Simulation summary

Y<sub>2</sub>Au<sub>2</sub>Bi intermetallic (P4/mbm); HSE06; density of states within about 0.2 eV of the Fermi level 0.443 states/eV per atom
RuPt (R-3m), (10-11) surface, 9.3 Å film; HSE12s; density of states within about 0.2 eV of the Fermi level 0.854 states/eV per atom
vanadium hafnium tantalum carbide (VHfTaC<sub>3</sub>) (I4mm), (110) face, 6.6 Å slab; HSE06; density of states within about 0.2 eV of the Fermi level 0.231 states/eV per atom
Pd<sub>2</sub>Au<sub>2</sub>Bi intermetallic, (100) thin film, ≈14-Å-thick layer, indices in the ordered crystal's lattice basis; LDA; density of states within about 0.2 eV of the Fermi level 0.525 states/eV per atom
platinum palladium telluride (PtPdTe<sub>4</sub>) (C2/m), (110) face, 11.9 Å slab; BEEF-vdW; density of states within about 0.2 eV of the Fermi level 0.468 states/eV per atom
Pd4Ni2Ge2Si (Amm2), (010) surface, 21.7 Å film; PBEsol; density of states within about 0.2 eV of the Fermi level 0.297 states/eV per atom
AuCu<sub>8</sub> intermetallic, (101) thin film, thickness ≈ 10 Å, indexed as {311} in the underlying cubic cell, Pd substituted for the outermost Cu; PBEsol; density of states within about 0.2 eV of the Fermi level 0.409 states/eV per atom
Hf3Fe2In (P4/mmm), (110) surface, 12.9 Å film; r2SCAN+rVV10; density of states within about 0.2 eV of the Fermi level 0.685 states/eV per atom
niobium palladium silicide (NbPdSi) (Pnma), (010) face, 5.6 Å slab; r2SCAN+D3(BJ)-ATM; density of states within about 0.2 eV of the Fermi level 0.688 states/eV per atom
CaAu<sub>2</sub>Al intermetallic (R-3m), (11-20) face, 6.7 Å slab; rev-vdW-DF2 (remark: doubtful); density of states within about 0.2 eV of the Fermi level 0.405 states/eV per atom
La<sub>4</sub>RhIn intermetallic (C2/c), (001) face, 8.4 Å slab; PBEsol; density of states within about 0.2 eV of the Fermi level 1.276 states/eV per atom
Pd2InGa (P63/mmc), (10-10) surface, 10.8 Å film; optPBE-vdW; density of states within about 0.2 eV of the Fermi level 0.369 states/eV per atom
yttrium scandium selenide (YScSe<sub>2</sub>) (P-3m1), (10-10) face, 9.9 Å slab; HISS (remark: doubtful); density of states within about 0.2 eV of the Fermi level 0.537 states/eV per atom
Mg<sub>6</sub>Pd<sub>2</sub>Cu intermetallic (P-3m1), (11-20) face, 9.1 Å slab; r2SCAN+SOC (remark: doubtful); density of states within about 0.2 eV of the Fermi level 0.377 states/eV per atom
Ta<sub>2</sub>VFe intermetallic (P4/mmm); r²SCAN; density of states within about 0.2 eV of the Fermi level 0.691 states/eV per atom; mean Fermi velocity 4.440 10⁵ m/s; spin polarisation near the Fermi level 16.39 %; largest spin moment on one atom 1.307 μB
Pd<sub>2</sub>AsTe (P-6m2); WC; density of states within about 0.2 eV of the Fermi level 0.523 states/eV per atom